Q: What does PBEsol on rescaled r2SCAN geometries give for H trapped at a vacancy of C in Ta2C in P-3m1 (H next to 6 Ta, including the vacancy's formation, H taken from H2 gas, removed C referred to the pure element) (remark: not checked against measurements)?
A: The solution energy (without zero-point energy) is 2.60 eV and the solution energy (with zero-point energy from r2SCAN) is 2.59 eV.

Task: estimate the r2SCAN-D4//PBE0-D3(BJ) result for the gas-phase reaction Al(acac)Cl2 → Al(CH3)Cl2 + CH3C(O)CHCO (acac: acetylacetonate) (remark: the same calculation in ωB97M-V missed its lab check on main-group barriers; the saddle lies below the separated products; a bond opens before this saddle, over an unknown barrier).
Answer: activation enthalpy at 298 K (one step) 267.3 kJ/mol

Q: What does r2SCAN+rVV10 give for the reaction [C4H9O3P]H* + HfCl4 → [C4H9O3P]HfCl3* + HCl at a full inhibitor layer of butylphosphonic acid (bound by BuPO3H2 + OH* → PC4H10O3* + H2O; 3.4 per nm²) on amorphous SiO2 with 4.1 OH per nm² (1.45 nm² cell) (remark: not checked against measurements; an unconfirmed saddle; one patch of a glass that a learned potential made; the slab has a lower form)?
A: The transition-state energy (relative to the separated reactants) is -1.15 eV and the activation barrier (from the adsorbed state) is 0.86 eV.

Task: estimate the r2SCAN + Boltzmann transport result for CuAl(201̄)-Al (C2/m), flat clean surface (cut with its top layer 0.51 Å above the next (Al) layer, termination variant 1, primitive surface cell, cell with β = 125°) (remark: this method missed its lab check on pure metals).
Answer: diffuseness 1 - p of electron scattering (share of drift momentum lost, 0 if specular) 0.674, added resistivity times thickness per surface of a thick film (averaged over current directions) 16.07 μΩ cm nm, added resistivity times thickness per surface of a thick film (current along [010]) 8.18 μΩ cm nm, added resistivity times thickness per surface of a thick film (current along [102]) 23.98 μΩ cm nm, diffuseness 1 - p of electron scattering (share of drift momentum lost, 0 if specular) (before relaxation) 0.672 and added resistivity times thickness per surface of a thick film (if it were fully diffuse) 23.84 μΩ cm nm